DFT results

We ran RPBE on diffusion of the Si vacancy along the (114)[1-10] symmetric tilt grain boundary in C11b WSi2 (remark: not checked against measurements) and found that its E_seg relative to the same defect in bulk WSi2 (negative = bound) is -1.50 eV.